| compound | case | method | remark | O 1s binding energy shift without final-state effects, relative to the O average in the defect-free film [eV] | ΔEB(O 1s, initial state) with respect to the same site in the defect-free cell [eV] |
|---|---|---|---|---|---|
| low-density amorphous InGaZnO₄ (5.53 g/cm³) | O atom (bonded to 3 In and 1 Zn; 3.87 Å from the defect) at an O vacancy holding one H (charge +1; as H on metal; the missing O was bonded to 2 In and 1 Ga; nearest metals Ga at 2.0 Å, In at 2.1 Å, In at 2.7 Å, Ga at 3.0 Å and Zn at 3.3 Å) | r²SCAN | not checked against measurements; a learned potential made the glass; without the cell's charged background, about 0.2 eV higher per unit of positive charge; with the core hole its sign may differ | -0.48 | 0.02 |